DFT results

| Crystal | Symmetry | Case | Theory | Remark | Heat of formation [eV per atom] |
|---|---|---|---|---|---|
| intermetallic Pt₂NiCuAl₆ | Cm, #8 | - | DFT-PBEsol | - | -0.71 |
| PbGeO4 | Pnc2 | - | DFT-PBEsol | - | -1.27 |
| YMn₃Al₂Ga₂O₁₂ | C2/m, #12 | - | DFT (LDA) | not the ground state; doubtful: it includes the strain energy of another functional's geometry | -2.59 |
| Y₂C₃N₆ | C2/m, #12 | - | DFT-r2SCAN | - | -0.97 |
| Cs₂TlMnCl₆ (cesium thallium manganese chloride) | Fm-3m, #225 | - | DFT-HSE06 | doubtful: it includes the strain energy of another functional's geometry | -1.59 |
| Mg6InGa5 | C2/m | - | PET-MAD-S 1.6 (machine-learned potential) | - | -0.13 |
| Y3Pt2Ni | P4/mmm | - | optPBE-vdW | - | -1.00 |
| Cs8AgAuBr6 | Immm | - | AM05 | doubtful: it includes the strain energy of another functional's geometry | -1.35 |
| MgLaRhGe₂ (magnesium lanthanum rhodium germanide) | I-4m2, #119 | - | PET-OMat-S (machine-learned potential) | - | -0.73 |
| intermetallic LaY₅Bi₆ | C2/m, #12 | - | DFT-HSE06 | doubtful: it includes the strain energy of another functional's geometry | -1.17 |
| Ta₃Nb₂C₅ (tantalum niobium carbide) | Immm, #71 | - | DFT-PBEsol | - | -0.67 |
| intermetallic Nb₅Mo₄Ru | P4/mmm, #123 | - | GAM | doubtful: it includes the strain energy of another functional's geometry | -0.16 |
| intermetallic W₄Pt₄Ag₃Au | I4mm, #107 | - | PET-MAD-S 1.6 (machine-learned potential) | - | -0.07 |
| RuPtNi2 | I-4m2 | - | DFT-r2SCAN | - | 0.04 |
| Mg4Co | C2/c | - | DFT (LDA) | doubtful: it includes the strain energy of another functional's geometry | 0.08 |
| Mg₈RuRh₃Ir₂Au₂ | Pm, #6 | - | DFT-PBEsol | - | -0.34 |
| Ba6Zn2HgIn3 | Immm | - | MACE-MPA-0 (machine-learned potential) | - | -0.35 |
| intermetallic CoNi₂Cu | P4/mmm, #123 | - | DFT-HSE06 | doubtful: it includes the strain energy of another functional's geometry | 0.01 |
| As₃Se₄ | R-3m, #166 | free-standing 2D crystal, 1-layer-thick film | r2SCAN+rVV10 | - | 0.04 |
| CsHgInCl6 | P312 | - | DFT-r2SCAN | - | -1.42 |
| thortveitite-type Sc₂Si₂O₇ | - | - | DFT-r2SCAN | - | -3.48 |
| LaAl₃O₆ (lanthanum aluminum oxide) | C2/c, #15 | - | r2SCAN+D3(BJ)-ATM | - | -3.38 |
| intermetallic In₄Bi | C2/m, #12 | - | PBEsol+D3(BJ) | doubtful: it includes the strain energy of another functional's geometry | 0.02 |
| Y₄Sb₂PBi | P4/mmm, #123 | - | DFT-r2SCAN | - | -1.37 |